First-principles data

K₃Pr₂SmSe₆ (C2/m)
functional: HSE06
remark: 4f levels left out
computed direct gap E_g^dir: 3.05 eV

Hf₄CuSi₄ (C2/m)
functional: r2SCAN
plasma frequency: 3.36 eV
Fermi-surface rms average of v_F: 4.75 ×10⁵ m/s
ρ_0λ product: 21.7 ×10⁻¹⁶ Ω m²
ω_p,min: 3.18 eV
highest plasma frequency ω_p in any direction: 3.62 eV
electrical resistivity times electron mean free path (ρ·λ) for transport along the best axis: 18.7 ×10⁻¹⁶ Ω m²

ScZnIn (P6₃mc)
functional: r2SCAN
computed E_gap: 0.00 eV

PNH₂F₂ (P2₁/c)
functional: r2SCAN+rVV10 shifted to the HSE06 gap
static refractive index n(0): 1.58
optical permittivity ε_opt: 2.51
real refractive index (589 nm): 1.60
Δn(λ → ∞): 0.082
birefringence at a wavelength of 589 nm: 0.093
Abbe number: 41

Y₂H₄Se (R3̄m)
functional: HSE06
computed direct gap E_g^dir: 2.21 eV
computed band gap including spin-orbit coupling: 1.92 eV

CaLaIrPd (F4̄3m)
functional: r2SCAN
L*: 78
color coordinate a*: 2
CIELAB b*: 4
chroma C*: 4

HgSnSe (Cmcm)
functional: r2SCAN+rVV10
density of states at the Fermi level: 0.057 per eV per atom

C₈H₁₂Cd₂O₁₁ (P1̄)
functional: r2SCAN+rVV10
4d orbital population per Cd atom (occupied states): 10
centre of gravity of the occupied Cd 4d states with respect to the top of the valence band: -5.94 eV
1s orbital population per H atom (occupied states): 0.5
centre of gravity of the occupied H 1s states with respect to the top of the valence band: -5.64 eV
2p orbital population per C atom (occupied states): 2.4
centre of gravity of the occupied C 2p states with respect to the top of the valence band: -5.02 eV

La₃PSe₂ (P3̄m1)
functional: r2SCAN+rVV10
reflectance trough wavelength: 640 nm
R_min at the reflectivity dip: 10 %

YRuGa₂ (Pnma), 99Ru nuclear gamma resonance (NGR) spectrum
functional: r2SCAN
δ(Ru) relative to metallic Ru: -0.32 mm/s
quadrupole coupling eQV_zz at the Ru site: 0.39 mm/s
ruthenium electric field gradient (V_zz): 5.04 ×10²¹ V/m²
Ru quadrupolar asymmetry parameter η_Q: 0.40

Mg₈RhIr₂ (Immm)
functional: r2SCAN
4d orbital population per Rh atom (occupied states): 9.0
DOS-weighted average of E − E_F over occupied Rh 4d states: -2.04 eV
5d orbital population per Ir atom (occupied states): 8.9
DOS-weighted average of E − E_F over occupied Ir 5d states: -2.25 eV

YMg₄Ir (Pmma)
functional: r2SCAN
bare intraband plasma frequency ħω_p: 3.61 eV
lowest bare plasma energy over all polarisations: 2.42 eV
ħω of the lowest plasmon: 12.04 eV
plasmonic FOM (−Re ε/Im ε) at 633 nm: 0.72
solar absorptance at zero transmittance: 36 %
daylight transmittance of a 10 nm film: 34 %

ScMo2O7F (P2/c)
functional: r2SCAN
second-order elastic constant C11: 185 GPa
second-order elastic constant C12: 50.7 GPa
second-order elastic constant C13: 44.7 GPa
second-order elastic constant C22: 218 GPa
second-order elastic constant C23: 105 GPa
second-order elastic constant C33: 252 GPa

Na₄Tb₃BiS₈ (R3̄m)
functional: r2SCAN
hole effective mass m_h* in the (001) plane: 0.94 m₀
m_h* (∥ c): 3.9 m₀

Cs₃Pr₂YSe₆ (C2/m)
functional: r2SCAN+rVV10
distance between the nearest yttrium and selenium atoms: 2.90 Å
distance between the nearest praseodymium and selenium atoms: 2.99 Å
distance between the nearest cesium and selenium atoms: 3.56 Å

Ba₄Zn₃In (Pmm2)
functional: r2SCAN
5p orbital population per Ba atom (occupied states): 6.0
DOS-weighted average of E − E_F over occupied Ba 5p states: -14.37 eV
3d orbital population per Zn atom (occupied states): 10
DOS-weighted average of E − E_F over occupied Zn 3d states: -7.23 eV
5s orbital population per In atom (occupied states): 1.7
DOS-weighted average of E − E_F over occupied In 5s states: -5.24 eV